compound, symmetry, method, result
tetragonal MgCd3S4, I-42m, r2SCAN, ρ 4.122 g/cm^3; ⟨dNN⟩ 2.486 Å; cell length a 5.823 Å; cell parameter along the c axis 11.64 Å; avg. NN distance at the Mg site (4 neighbors) 2.450 Å
Ga4Se3S5, P1, r2SCAN, ρ 3.880 g/cm^3; ⟨dNN⟩ 2.269 Å; cell length a 6.502 Å; lattice parameter b 7.328 Å; cell parameter along the c axis 7.499 Å; average nearest-neighbor distance around Se (CN = 2) 2.340 Å